Simulation summary

According to ωB97X-D3(BJ), the reactant complex of the gas-phase abstraction Ni(EtCp)2 + H → Ni(cyclo[C(CHCH3)CHCHCHCH])(EtCp) + H2 (calculated as a doublet) has an entropy at 298 K and 1 bar relative to the separated reactants of -115.1 J/(mol K), a Ni-H distance (additional bond between the two reactants) of 1.43 Å, a Ni-H Mayer bond order (additional bond between the two reactants) of 0.88, a total Hirshfeld charge on the first reactant's atoms of 0.03 e and a net spin population on the first reactant's atoms of 1.04.

At the ωB97X-D3(BJ) level, an intermediate of the gas-phase ligand exchange TiBr4 + AlCl3 → TiBr3Cl + AlBrCl2 (singlet, with both the old and the new bonds) shows an entropy at 298 K and 1 bar relative to the separated reactants of -151.4 J/(mol K) and a total Hirshfeld charge on the first reactant's atoms of 0.11 e.

According to ωB97X-D3(BJ), the encounter complex for gas-phase conversion of PtCl₂(CO)₂ and BH₃ into PtHCl(CO)₂ and BH₂Cl by ligand exchange (singlet state) has an entropy at 298 K and 1 bar relative to the separated reactants of -134.4 J/(mol K) and a total Hirshfeld charge on the first reactant's atoms of 0.36 e.

At the ωB97X-D3(BJ) level, the product complex of the gas-phase protolysis Ir(EtCp)(cod) + HI → Ir(cod)I + EtCpH (singlet; EtCpH: 1-ethylcyclopentadiene, cod: 1,5-cyclooctadiene) shows an entropy at 298 K and 1 bar relative to the separated reactants of -163.8 J/(mol K) and a total Hirshfeld charge on the first reactant's atoms of 0.21 e.

According to ωB97X-D3(BJ), the reactant complex of the gas-phase reaction HN(CH3)2 + cyclo[OSiH2OSiH2OSiH2OSiH2] → CH3N(CH3)SiH2OSiH2OSiH2OSiH2OH (singlet; second reactant: a molecular model of a siloxane ring of four Si; surface modeled: silica) has an entropy at 298 K and 1 bar relative to the separated reactants of -171.5 J/(mol K) and a total Hirshfeld charge on the first reactant's atoms of 0.26 e.

At the ωB97X-D3(BJ) level, the encounter complex for gas-phase conversion of VOCl₃ and AlH₃ into VH(O)Cl₂ and AlH₂Cl by ligand exchange (singlet state) shows an entropy at 298 K and 1 bar relative to the separated reactants of -149.3 J/(mol K), a V-Al distance (additional bond between the two reactants) of 2.68 Å, a V-Al Mayer bond order (additional bond between the two reactants) of 0.28, a O-Al distance (additional bond between the two reactants) of 1.89 Å, a O-Al Mayer bond order (additional bond between the two reactants) of 0.59 and a total Hirshfeld charge on the first reactant's atoms of -0.10 e.

According to ωB97X-D3(BJ), the product complex of the gas-phase silylation InCp + SiH4 → In(SiH3) + CpH (singlet) has an entropy at 298 K and 1 bar relative to the separated reactants of -105.4 J/(mol K) and a total Hirshfeld charge on the first reactant's atoms of 0.21 e.

At the ωB97X-D3(BJ) level, the reactant-complex minimum on the gas-phase potential energy surface for Si(CH₃)₃(OCH₃) + SiH₃OH → Si(CH₃)₃(OSiH₃) + CH₃OH (singlet; second reactant: a molecular model of a lone silanol, in its smallest model; surface modeled: silica) shows an entropy at 298 K and 1 bar relative to the separated reactants of -146.0 J/(mol K) and a total Hirshfeld charge on the first reactant's atoms of 0.11 e.

According to ωB97X-D3(BJ), a gas-phase ligand-exchange intermediate (reactants MoO₂Cl₂ + BH₃, products MoH(O)₂Cl + BH₂Cl) (singlet spin state, old bonds retained alongside the new) has an entropy at 298 K and 1 bar relative to the separated reactants of -138.3 J/(mol K), a Mo-B distance (additional bond between the two reactants) of 2.64 Å, a Mo-B Mayer bond order (additional bond between the two reactants) of 0.21 and a total Hirshfeld charge on the first reactant's atoms of 0.15 e.

At the ωB97X-D3(BJ) level, the Ta(CH₃)I₄···Al(CH₃)₂I product complex formed by gas-phase ligand exchange between TaI₅ and Al(CH₃)₃ (singlet state) shows an entropy at 298 K and 1 bar relative to the separated reactants of -184.3 J/(mol K), a I-Al distance (additional bond between the two reactants) of 2.64 Å, a I-Al Mayer bond order (additional bond between the two reactants) of 0.59 and a total Hirshfeld charge on the first reactant's atoms of 0.15 e.

At the ωB97X-D3(BJ) level, the encounter complex for gas-phase conversion of NbCl₅ and SiH(CH₃)₃ into NbHCl₄ and SiCl(CH₃)₃ by ligand exchange (singlet state) shows an entropy at 298 K and 1 bar relative to the separated reactants of -151.0 J/(mol K), a Nb-Si distance (additional bond between the two reactants) of 3.45 Å, a Nb-Si Mayer bond order (additional bond between the two reactants) of 0.14 and a total Hirshfeld charge on the first reactant's atoms of -0.12 e.

According to ωB97X-D3(BJ), the product complex of the gas-phase protolysis IrF6 + HI → IrF5I + HF (quartet) has an entropy at 298 K and 1 bar relative to the separated reactants of -104.5 J/(mol K), a F-I distance (additional bond between the two reactants) of 2.65 Å, a F-I Mayer bond order (additional bond between the two reactants) of 0.17, a F-H distance (additional bond between the two reactants) of 1.50 Å, a F-H Mayer bond order (additional bond between the two reactants) of 0.14 and a total Hirshfeld charge on the first reactant's atoms of -0.50 e.

According to ωB97X-D3(BJ), the product complex of the gas-phase reaction MoCl5 + Si(OH)(NH2)3 → Mo(OSi(NH2)3)Cl4 + HCl (doublet; second reactant: a molecular model of a silanol on nitride; surface modeled: silicon nitride) has an entropy at 298 K and 1 bar relative to the separated reactants of -187.7 J/(mol K), a Mo-N distance (additional bond between the two reactants) of 2.29 Å, a Mo-N Mayer bond order (additional bond between the two reactants) of 0.48, a total Hirshfeld charge on the first reactant's atoms of -0.22 e and a net spin population on the first reactant's atoms of 1.01.

At the ωB97X-D3(BJ) level, the MoO₂(C₂H₅)I···Zn(C₂H₅)I product complex formed by gas-phase ligand exchange between MoO₂I₂ and Zn(C₂H₅)₂ (singlet state) shows an entropy at 298 K and 1 bar relative to the separated reactants of -171.8 J/(mol K) and a total Hirshfeld charge on the first reactant's atoms of -0.18 e.

At the ωB97X-D3(BJ) level, the reactant complex of the gas-phase reaction HfCp2Cl2 + SiH3OH → Hf(OSiH3)CpCl2 + CpH (singlet; second reactant: a molecular model of a lone silanol, in its smallest model; surface modeled: silica) shows an entropy at 298 K and 1 bar relative to the separated reactants of -150.5 J/(mol K) and a total Hirshfeld charge on the first reactant's atoms of 0.06 e.

According to ωB97X-D3(BJ), the reactant complex of the gas-phase reaction Ru(EtCp)(dmpd) + C6H5OH → Ru(OC6H5)(dmpd) + EtCpH (singlet; second reactant: a molecular model of a phenolic hydroxyl; surface modeled: an oxidised carbon mask, or a resist; EtCpH: 1-ethylcyclopentadiene, dmpd: 2,4-dimethylpentadienyl) has an entropy at 298 K and 1 bar relative to the separated reactants of -181.1 J/(mol K) and a total Hirshfeld charge on the first reactant's atoms of 0.07 e.

At the ωB97X-D3(BJ) level, the MoO₂Br₂···C₆H₅OH reactant complex on the gas-phase reaction path to MoO(OC₆H₅)(OH)Br₂ (singlet; second reactant: a molecular model of a phenolic hydroxyl; surface modeled: an oxidised carbon mask, or a resist) shows an entropy at 298 K and 1 bar relative to the separated reactants of -166.8 J/(mol K) and a total Hirshfeld charge on the first reactant's atoms of -0.10 e.

According to ωB97X-D3(BJ), the reactant complex of the gas-phase ligand exchange Ni(CH2CHCH2)Cp + AlH3 → NiHCp + AlH2(CH2CHCH2) (singlet state) has an entropy at 298 K and 1 bar relative to the separated reactants of -150.4 J/(mol K), a Ni-Al distance (additional bond between the two reactants) of 2.55 Å, a Ni-Al Mayer bond order (additional bond between the two reactants) of 0.28, a C-Al distance (additional bond between the two reactants) of 2.10 Å, a C-Al Mayer bond order (additional bond between the two reactants) of 0.58 and a total Hirshfeld charge on the first reactant's atoms of 0.13 e.

According to ωB97X-D3(BJ), the reactant complex of the gas-phase protolysis MoCl5 + (CH3)2NNH2 → Mo(CH3N(CH3)NH)Cl4 + HCl (doublet) has an entropy at 298 K and 1 bar relative to the separated reactants of -199.5 J/(mol K), a total Hirshfeld charge on the first reactant's atoms of -0.52 e and a net spin population on the first reactant's atoms of 0.99.

At the ωB97X-D3(BJ) level, an intermediate of the gas-phase oxidative addition Rh(acac) + H2 → RhH2(acac) (triplet, with both the old and the new bonds; acac: acetylacetonate) (remark: a ground state's spin is unsure) shows an entropy at 298 K and 1 bar relative to the separated reactants of -108.3 J/(mol K).

According to ωB97X-D3(BJ), a gas-phase ligand-exchange intermediate (reactants Ta(CH₃)₃Cl₂ + AlH₃, products TaH(CH₃)₂Cl₂ + AlH₂(CH₃)) (singlet spin state, old bonds retained alongside the new) has an entropy at 298 K and 1 bar relative to the separated reactants of -159.5 J/(mol K), a Ta-Al distance (additional bond between the two reactants) of 2.84 Å, a Ta-Al Mayer bond order (additional bond between the two reactants) of 0.34 and a total Hirshfeld charge on the first reactant's atoms of 0.09 e.

According to ωB97X-D3(BJ), the reactant complex of the gas-phase abstraction MoO2F2 + SiH3 → MoO2F + SiH3F (doublet) has an entropy at 298 K and 1 bar relative to the separated reactants of -134.5 J/(mol K), a Mo-Si distance (additional bond between the two reactants) of 2.78 Å, a Mo-Si Mayer bond order (additional bond between the two reactants) of 0.48, a total Hirshfeld charge on the first reactant's atoms of -0.19 e and a net spin population on the first reactant's atoms of 0.49.

According to ωB97X-D3(BJ), an intermediate in the insertion reaction ZrF₄ + SiH₂ → Zr(SiH₂F)F₃ in the gas phase (singlet spin state, old bonds retained alongside the new) has an entropy at 298 K and 1 bar relative to the separated reactants of -135.7 J/(mol K) and a total Hirshfeld charge on the first reactant's atoms of -0.11 e.

According to ωB97X-D3(BJ), an intermediate of the gas-phase abstraction RuCl2(CO)3 + H → RuCl(CO)3 + HCl (doublet, with both the old and the new bonds, off the path) has an entropy at 298 K and 1 bar relative to the separated reactants of -84.4 J/(mol K), a Cl-H distance (additional bond between the two reactants) of 2.00 Å, a Cl-H Mayer bond order (additional bond between the two reactants) of 0.17, a total Hirshfeld charge on the first reactant's atoms of -0.11 e and a net spin population on the first reactant's atoms of 1.00.

At the ωB97X-D3(BJ) level, an intermediate of the gas-phase ligand exchange Ti(CH3)Cl3 + AlH3 → TiHCl3 + AlH2(CH3) (singlet, with both the old and the new bonds) shows an entropy at 298 K and 1 bar relative to the separated reactants of -149.7 J/(mol K), a Ti-Al distance (additional bond between the two reactants) of 2.80 Å, a Ti-Al Mayer bond order (additional bond between the two reactants) of 0.32, a H-Al distance (additional bond between the two reactants) of 2.01 Å, a H-Al Mayer bond order (additional bond between the two reactants) of 0.13 and a total Hirshfeld charge on the first reactant's atoms of 0.04 e.

According to ωB97X-D3(BJ), the product complex of the gas-phase ligand exchange NbCl5 + AlH(CH3)2 → NbHCl4 + Al(CH3)2Cl (singlet) has an entropy at 298 K and 1 bar relative to the separated reactants of -165.3 J/(mol K), a Cl-Al distance (additional bond between the two reactants) of 2.30 Å, a Cl-Al Mayer bond order (additional bond between the two reactants) of 0.59 and a total Hirshfeld charge on the first reactant's atoms of 0.04 e.

According to ωB97X-D3(BJ), an intermediate of the gas-phase ligand exchange RhCp(CO)2 + Al(CH3)3 → Rh(CH3)(CO)2 + Al(CH3)2Cp (singlet spin state, has both the bonds the reaction breaks and those it forms, lies off the path) has an entropy at 298 K and 1 bar relative to the separated reactants of -197.2 J/(mol K), a Rh-Al distance (additional bond between the two reactants) of 2.68 Å, a Rh-Al Mayer bond order (additional bond between the two reactants) of 0.21 and a total Hirshfeld charge on the first reactant's atoms of 0.15 e.

According to ωB97X-D3(BJ), the post-reactive complex in the gas-phase abstraction reaction of TiBr₄ with SiH₃ to give TiBr₃ and SiH₃Br (calculated as a doublet) has an entropy at 298 K and 1 bar relative to the separated reactants of -122.0 J/(mol K), a total Hirshfeld charge on the first reactant's atoms of -0.20 e and a net spin population on the first reactant's atoms of 0.99.

According to ωB97X-D3(BJ), the product complex of the gas-phase reaction Al(CH3CH(CH3)O)(CH3)2 + SiF(OSiH3)3 → Al(CH3)2F + Si(OSiH3)3(OCH(CH3)2) (singlet; second reactant: a molecular model of a fluoride; surface modeled: silica) has an entropy at 298 K and 1 bar relative to the separated reactants of -241.2 J/(mol K) and a total Hirshfeld charge on the first reactant's atoms of 0.12 e.

At the ωB97X-D3(BJ) level, the product complex of the gas-phase ligand exchange InCl3 + Al(C2H5)3 → In(C2H5)Cl2 + Al(C2H5)2Cl (singlet) shows an entropy at 298 K and 1 bar relative to the separated reactants of -177.4 J/(mol K), a Cl-Al distance (additional bond between the two reactants) of 2.30 Å, a Cl-Al Mayer bond order (additional bond between the two reactants) of 0.66 and a total Hirshfeld charge on the first reactant's atoms of 0.02 e.

At the ωB97X-D3(BJ) level, the reactant complex of the gas-phase protolysis Cu(iPr-amd) + HCOOH → Cu(HCOO) + HiPr-amd (singlet; HiPr-amd: N,N'-diisopropylacetamidine, iPr-amd: N,N'-diisopropylacetamidinate) shows an entropy at 298 K and 1 bar relative to the separated reactants of -173.7 J/(mol K) and a total Hirshfeld charge on the first reactant's atoms of -0.15 e.

At the ωB97X-D3(BJ) level, the reactant complex of the gas-phase protolysis NbI5 + CH3OH → Nb(CH3O)I4 + HI (singlet) shows an entropy at 298 K and 1 bar relative to the separated reactants of -151.6 J/(mol K) and a total Hirshfeld charge on the first reactant's atoms of -0.14 e.